compound, system, theory, remark, (0/-1) charge transition level above the VBM of amorphous Al2O3 [eV], (-1/-2) charge transition level above the VBM of amorphous Al2O3 [eV]
oxygen vacancy near the a-Al2O3/a-SiO2 interface, "within non-crystalline Al2O3, 5.2 Å from interface no. 1", HSE, one site in one model; a metastable level; the glass itself may hold the carrier; this method missed its lab check, 5.33, 4.76